First-principles data

intermetallic NbPt6Ni2(100) (space group C2/m) (slab thickness = 22.0 Å) was studied in r²SCAN, where its ⟨dNN⟩ equals 2.633 Å, its film thickness (nucleus to nucleus) equals 20.92 Å and its shortest nearest-neighbor distance equals 2.522 Å. Within PBEsol, the (11-20) facet of strontium lanthanum palladium arsenide SrLaPd2As2 (space group P-3m1) (slab thickness = 6.5 Å) is found to have a surface energy of 1.24 J/m2. Within N12, a two-dimensional structure of Ge1 P1 is found to have a CBM depth below vacuum of 4.23 eV. Within WC, the (10-11) facet of calcium nitride Ca3N2 (space group P-3m1) (slab thickness = 8.9 Å) is found to have a computed VBM–CBM gap of 1.34 eV. In experiments on bulk Ca3N2 (α, anti-bixbyite, Ia-3), the band gap is 1.55 eV. Within HSE06, the (110) facet of cadmium sulfide CdS (space group P4_2/mnm) (slab thickness = 12.5 Å) is found to have a computed VBM–CBM gap of 0.22 eV. In the lab, bulk CdS (P63mc) shows a band gap of 2.4 eV (295 K). Within PBEsol, the (100) surface of CrCo5 (space group C2/m) (14.7 Å film) (remark: doubtful) is found to have a ⟨dNN⟩ of 2.396 Å, a film thickness (nucleus to nucleus) of 13.28 Å and a shortest nearest-neighbor distance of 2.352 Å. Neutral V_{Ga} in calcium rhodium gallium germanide Ca3RhGa3Ge2 (space group P-62m) (27-atom supercell) was studied in PBEsol, where its density of electronic states g(E) within roughly 0.4 eV on either side of the Fermi level equals 0.450 states/eV per atom. Within rVV10, a neutral Te vacancy (site 3 of 3) in Hf2TiSe3Te3 (space group P3m1) (36-atom cell) is found to have a density of electronic states g(E) within roughly 0.4 eV on either side of the Fermi level of 0.454 states/eV per atom. Within HSE06+D3(BJ), neutral V_{Se} (site 2 of 7) in In8 S1 Se7 (space group P3m1) (48 atoms per supercell, pure elements as reference) (remark: doubtful: it includes the strain energy of another functional's geometry) is found to have a defect formation enthalpy ΔHf of 2.87 eV. VZn3Pt5 (space group Imm2) was studied in MS-B86bl, where its density of electronic states g(E) within roughly 0.4 eV on either side of the Fermi level equals 0.611 states/eV per atom. Within PBEsol, neutral K_{i} in potassium sodium bismuth bromide KNa2BiBr6 (space group R3) (30-atom supercell) is found to have a cell spin magnetic moment of 1 μ_B and a maximum spin magnetic moment on a single atom of 0.396 μ_B. Within PBEsol, As_{Ge} (site 3 of 7) in Ge7 Si2 Sn3 (space group Cm) (sublattice concentration 1/21) is found to have a density of electronic states g(E) within roughly 0.4 eV on either side of the Fermi level of 0.170 states/eV per atom. Within PBEsol, the (001) facet of yttrium zirconium nitride YZr2N3 (space group I4/mmm) (slab thickness = 13.9 Å) (remark: doubtful) is found to have a WF of 2.46 eV. Ga_{Sb} in titanium antimonide Ti3Sb (space group Pm-3n) (25% Ga doping) was studied in r²SCAN, where its density of electronic states g(E) within roughly 0.4 eV on either side of the Fermi level equals 1.378 states/eV per atom. Within PBEsol, intermetallic MgLaPd2 (space group R-3m) is found to have a computed VBM–CBM gap of 0.00 eV. Within HSE06, a neutral O vacancy (site 10 of 12) in PbBi3Fe3TiO12 (space group P1) (40-atom cell) (remark: not the ground state) is found to have a computed ε(lowest unoccupied) − ε(highest occupied) of 0.269 eV, a cell spin magnetic moment of 28 μ_B and a maximum spin magnetic moment on a single atom of 3.986 μ_B. Within r²SCAN, the (11-20) facet of zirconium mercury sulfide ZrHgS2 (space group R-3m) (slab thickness = 3.6 Å) is found to have a VBM depth below vacuum of 5.63 eV. Within PBEsol, intermetallic BaIrPdIn2(100) (space group P4/nmm) (slab thickness = 7.0 Å) is found to have a WF of 3.70 eV. A neutral Al vacancy in Fe2Pt3Al (space group Cmmm) (36-atom cell, from the pure elements) was studied in PET-OMat-S (machine-learned potential), where its defect formation enthalpy ΔHf equals 2.12 eV. Within MACE-MPA-0 (machine-learned potential), intermetallic MgScNi (space group P-62m) is found to have a compression modulus of 76 GPa. Within r²SCAN, C_{N} (site 2 of 5) in scandium indium nitride Sc7InN8 (space group Pmmm) (sublattice concentration 1/16) (remark: doubtful: the moment doesn't fit the electron count, so bands are partly filled on this k-mesh) is found to have a cell spin magnetic moment of 0.543 μ_B and a maximum spin magnetic moment on a single atom of 0.244 μ_B. A neutral C interstitial in SrZn (space group Pnma) (32-atom cell) was studied in HSE06, where its density of electronic states g(E) within roughly 0.4 eV on either side of the Fermi level equals 0.648 states/eV per atom. The (11-20) facet of barium zinc antimonide BaZn2Sb2 (space group P-3m1) (slab thickness = 9.1 Å) was studied in rMS-RPBEl (remark: doubtful: it includes the strain energy of another functional's geometry), where its surface energy equals 0.30 J/m2. MgNi4Ag4 (space group I4/mmm) was studied in BEEF-vdW, where its density of electronic states g(E) within roughly 0.4 eV on either side of the Fermi level equals 1.120 states/eV per atom, its spin polarization P close to the Fermi level equals -26.66 % and its maximum spin magnetic moment on a single atom equals 0.249 μ_B.